Calculated properties

DFT-PBEsol gives CoZnOSe (P3m1) (in the CoZnOS lattice) a mean distance to the nearest neighbour of 2.017 Å and a mean distance from the Se site to its 4 nearest neighbours of 2.317 Å. DFT-PBEsol predicts that ZrHfGeN (R3m) (uniaxial [0001] strain of +3%, laterally clamped) has a mean distance to the nearest neighbour of 2.398 Å, a shortest distance from N to its first shell of neighbours of 2.209 Å and a longest distance from N to its first shell of neighbours of 2.290 Å.